Calculated properties

1. CeZr5C4N2 (P21/m): DFT-PBEsol bulk modulus 222 GPa
2. ZnAl2SnP4 (I-4): DFT-r2SCAN shear modulus 48 GPa, Young's modulus 120 GPa
3. Fe26Pt3 (R-3m): DFT-r2SCAN shear modulus 73 GPa, Young's modulus 193 GPa
4. KPtCuC4 (Cmme): r2SCAN+rVV10 formation energy 0.0 eV per atom